Simulation summary

Interstitial H in cubic carbon (space group Fd-3m, no. 227) (D3d configuration in charge state 0) was studied in RPBE at r²SCAN's lattice, where its mean distance from H to 2 C neighbours (for the defect's H) equals 1.133 Å.